When the step in which adsorbed MoCl5 and adsorbed Al react to give adsorbed MoCl4 and adsorbed AlCl on Mo(321) is calculated with rev-vdW-DF2 (remark: this method puts whole depositions too far uphill), the ΔE_rxn (species adsorbed separately) is -0.69 eV.
We ran rev-vdW-DF2//r2SCAN+rVV10 on the reaction SiH2Cl2 → SiH2Cl* + Cl* (dissociative adsorption) on bare Ir(111) (1.02 nm² cell) (remark: not checked against measurements; other bonds change too) and found that its energy of the product relative to the separated reactants is -2.16 eV.
We ran RPBE//rev-vdW-DF2 on the C–C scission C2(a) → 2 C(a) on the Co(0001) slab (remark: not checked against measurements) and found that its ΔE_rxn (species adsorbed separately) is 0.58 eV.
We ran optB88-vdW//rev-vdW-DF2 on the reaction Ti(CH3)2Cp2* + H* → Ti(CH3)2(Cp)* + CpH* on Si-terminated C54-TiSi2(111) (remark: this method puts whole depositions too far uphill) and found that its ΔE_rxn (species adsorbed separately) is 0.16 eV.
We ran r2SCAN+rVV10//rev-vdW-DF2 on the elementary step HCO* + * → CO* + H* on Al3Ta(110) with Al termination (remark: not checked against measurements) and found that its ΔE_rxn (species adsorbed separately) is 0.43 eV.
We ran r2SCAN+rVV10 on the reaction Si-H* + MoCp2H2 → Si-MoH2(C5H5)* + CpH (MoCp2H2 = bis(cyclopentadienyl)dihydridomolybdenum) on dimerized Si(100)-(2×1) surface saturated with one H atom per dimer atom (1.18 nm² of surface per supercell) (remark: not checked against measurements) and found that its final-state energy with products adsorbed, relative to reactants at infinite separation is 0.62 eV, its reaction energy from the separated reactants to the separated products is 1.92 eV, its net reaction energy with reactants and products at infinite separation and the surface annealed is 0.80 eV and its desorption energy E_des of the gas-phase product is 1.30 eV.
When the step in which adsorbed CH3CCH3 and adsorbed O react to give adsorbed CH3CCH2 and adsorbed OH on W(110) is calculated with RPBE//rev-vdW-DF2 (remark: not checked against measurements), the ΔE_rxn (species adsorbed separately) is 0.12 eV.
We ran rev-vdW-DF2 on the reaction Ru(CH3C(O)CHC(CH2)O)(acac)2* → Ru(acac)2* + CH3C(O)CHC(CH2)O* on Ru(0001) (acac: acetylacetonate) (remark: this method puts whole depositions too far uphill; close to its periodic image, so may depend on the cell's size) and found that its ΔE_rxn (species adsorbed separately) is -0.54 eV.
We ran RPBE//rev-vdW-DF2 on the reaction MoCl5* + SiH3* → MoCl4* + SiH3Cl* on Si-terminated tetragonal MoSi2(112) (remark: this method puts whole depositions too far uphill) and found that its ΔE_rxn (species adsorbed separately) is 0.51 eV.
We ran optB88-vdW//r2SCAN+rVV10 on the reaction O-H* + Ru(PhEt)(Et-chd) → O-Ru(PhEt)(Et-chd·H)* (Ru(PhEt)(Et-chd) = (1-ethyl-1,4-cyclohexadiene)(ethylbenzene)ruthenium) at a full inhibitor layer of trimethoxy(propyl)silane (bound by Si(nPr)(OMe)3 + H* → SiC5H13O2* + CH4O; 2.8 per nm²), less one molecule per cell, on amorphous SiO2 with 4.1 OH per 100 Å² of surface (1.45 nm² of surface per supercell) (remark: not checked against measurements; one patch of a glass that a learned potential made; the slab has a lower form) and found that its final-state energy with products adsorbed, relative to reactants at infinite separation is -0.41 eV.
When splitting of CCHCHCCHC* into CCHCHC* and CHC* on the (111) face of rhodium with preadsorbed nitrogen at 4.0 × 10¹⁴ cm⁻² (slab area 1.01 × 10⁻¹⁴ cm² per cell) is calculated with RPBE//rev-vdW-DF2 (remark: not checked against measurements; the layer rearranges into a higher form than its reference, and a lower one may exist), the ΔE_rxn (species adsorbed separately) is 0.26 eV.
When the ligand transfer F* + SiCl4 → Cl* + SiFCl3, which hands Cl to a top Al atom (originally bonded to 3 O and 3 F) on fluorinated α-Al2O3(0001), with 15.3 F per nm² (1.37 nm² cell) is calculated with rev-vdW-DF2//r2SCAN+rVV10 (remark: not checked against measurements; a surface atom is also pulled from its site), the reaction energy with products still adsorbed, relative to the separated reactants is 1.67 eV.
We ran HSE06-D3(BJ)//r2SCAN+rVV10 on the reaction O-H* + Ru(EtCp)2 → O-Ru(EtCp)* + EtCpH (Ru(EtCp)2 = bis(ethylcyclopentadienyl)ruthenium) on amorphous HfO2 with 6.7 OH per 100 Å² of surface (1.19 nm² of surface per supercell) (remark: not checked against measurements; one patch of a glass that a learned potential made) and found that its final-state energy with products adsorbed, relative to reactants at infinite separation is 0.00 eV, its reaction energy from the separated reactants to the separated products is 1.24 eV, its net reaction energy with reactants and products at infinite separation and the surface annealed is 1.15 eV and its desorption energy E_des of the gas-phase product is 1.23 eV.
We ran RPBE//rev-vdW-DF2 on the decomposition of adsorbed Ta(NH3)Br2 to adsorbed Ta(NH3)Br and adsorbed Br on the nitrogen-terminated (10-11) face of ε-TaN (remark: this method puts whole depositions too far uphill) and found that its ΔE_rxn (species adsorbed separately) is -0.49 eV.
We ran PBE0-D3(BJ) on r2SCAN+rVV10 geometries on the reaction Si-O + H2O → Si-OH + H-O of one molecule with one Si-O bond in organosilicate glass (SiCOH) with 25% of its bridges as Si-CH2-Si (Si32C16O48H32 model) (for one 1.63 Å Si–O bond chosen for its low-energy transition state, attacked Si coordinated by 4 O, leaving O by 2 Si, Si–O–Si angle 134°) (remark: the same calculation in r2SCAN+rVV10 missed its lab check on reaction energies; the glass is a bond-switching model) and found that its net reaction energy E_rxn (reference: molecule in vacuum and empty glass matrix, negative values favorable) is 0.03 eV.
When the reaction Si-C + H2O → Si-OH + H-C of one molecule with one Si-C bond in amorphous Si42C10O64 cell representing H-free SiOC with 9 at.% C (Si–C 1.89 Å, one bond taken as typical, target Si linked to 3 O and 1 C, outgoing C linked to 4 Si at 107°/114°/117° to the bond) is calculated with PBE0-D3(BJ) on r2SCAN+rVV10 geometries (remark: the same calculation in r2SCAN+rVV10 missed its lab check on reaction energies; the glass is a bond-switching model), the net reaction energy E_rxn (reference: molecule in vacuum and empty glass matrix, negative values favorable) is 0.86 eV.